First-principles data

* tetragonal WO3 (space group P4/nmm): r²SCAN formation energy from the elements -2.3 eV per atom; vs experiment: WO3 (P21/c): formation enthalpy -201.45 kcal/mol, or -2.1839 eV/atom (298 K, yellow form)
* B5Bi2As2Sb (space group R3m): LDA formation energy from the elements 0.5 eV per atom